Calculated properties

Compound	Space group	measured	Functional	Result
tetragonal CrReF₇	No. 107	-	r2SCAN+U	largest atomic moment 2.31 μB; magnetisation 0.00 T; lead of parallel spins over the best other order -95 meV per magnetic atom
CoF2	P-3m1	CoF2 (P42/mnm): formation enthalpy -157 kcal/mol (298 K)	r2SCAN+U	energy of formation -2.31 eV per atom
K3AsS4	I-43m	-	G0W0 from r2SCAN	least direct gap by G0W0 from r2SCAN 4.33 eV; excess of the least direct gap over the band gap by G0W0 from r2SCAN 0.00 eV
orthorhombic KCl₃	No. 62	-	r2SCAN+rVV10	volume 26.4 Å³ per atom